Computed values

At the r²SCAN+rVV10 level, a top Cu atom (originally bonded to 4 Cl) carrying 2 THF on CuCl2(001) (lateral cell area of 1.67 nm²) (remark: a lower magnetic state may exist; a state may be metastable) shows a Bader charge of the Cu atom of 1.11 e, a total Bader charge of the ligands of 0.20 e, an outward displacement of the Cu atom of 2.35 Å, a length of the Cu atom's shortest bond to the surface of 2.27 Å and a number of the Cu atom's remaining bonds to the surface of 3.

At the RPBE on rescaled r²SCAN geometries level, a free-standing (110) slab, 0.64 nm thick, of IrAl (space group #221) (3 atomic planes, ordered array of 7.9 N adatoms per nm² on the upper surface) (remark: not checked against measurements) shows an adsorption energy per N atom (against ½ N2, negative if bound, without zero-point energy) of 0.90 eV.

At the CCSD(T)//PBE0-D3(BJ) level, the gas-phase reaction Zr(nPr)(NMe2)3 → ZrH(NMe2)3 + propene (remark: not checked against measurements) shows a reaction enthalpy at 298 K of 104.7 kJ/mol.

According to r²SCAN with HSE06 band edges, Ga on Sc's site in ScAl7N8 (space group Cm) (an ordered alloy, in the growth that favours it most, with chemical potentials relative to the elements of 0 eV for Ga and -3.06 eV for Sc) (remark: the host itself is unstable; the chemical potentials are unsure; not checked against measurements) has a formation energy with Fermi level at valence band top (charge 0) of -1.36 eV and a formation energy with Fermi level in mid gap of -1.36 eV.